First-principles data

Q: What does PBEsol+D3 give for α-La2S3(010) surface (6.1 Å thick film)?
A: The electron affinity is 3.09 eV.

Task: estimate the hybrid DFT (HSE06) result for Li3Bi(0001) surface [No. 194] (8.5 Å thick film).
Answer: electron affinity 1.95 eV

Q: What does PBE0+D3(BJ)-ATM give for a (110) film of CsCl (t ≈ 14 Å, outermost Cl atoms replaced with I)?
A: The electron affinity is 0.95 eV.

Q: What does DFT-PBE give for ordered AlP0.5Sb0.5(010) surface [No. 8] (8.3 Å thick film)?
A: The electron affinity is 4.21 eV.

Q: What does DFT (r2SCAN) give for a sheet of ZrAsBr [No. 156] (number of layers: 1) (remark: doubtful)?
A: The electron affinity is 3.49 eV.

Task: estimate the HSEsol result for InTe(010) surface [No. 12] (6.7 Å thick film) (remark: doubtful: the step to a band edge, which was taken from another method's bands, may not hold here).
Answer: electron affinity 4.68 eV

Task: estimate the PBE+D3(BJ) result for a sheet of Bi3SbTe6 [No. 6] (number of layers: 1).
Answer: electron affinity 4.27 eV

Q: What does DFT (r2SCAN) give for CuPt-ordered InAs0.5Sb0.5(11-20) surface [No. 160] (4.5 Å thick film)?
A: The electron affinity is 3.61 eV.